At the RPBE level, Dy2Ni3B6 (space group Cmmm, no. 65) (compare: mixture) (remark: 4f moments left out) shows a largest moment on an atom in RPBE of 0.00 μB.